HfAgZn (space group P-62m)
functional: r2SCAN+SOC
electronic DOS in a window of about ±0.4 eV centered on the Fermi energy: 0.550 states/eV per atom

TaNb3Ni8Cu4 (space group Fmm2)
functional: DFT-r2SCAN
formation energy: -0.2 eV per atom

Ca2LaGa6 (space group P6/mmm), (10-10) surface, 6.4 Å film
functional: DFT-r2SCAN
electronic DOS in a window of about ±0.2 eV centered on the Fermi energy: 0.920 states/eV per atom

RbGeSbBr6 (space group P312), (11-20) facet, 10.8 Å slab
functional: DFT-HSE06
theoretical VBM–CBM gap: 3.1 eV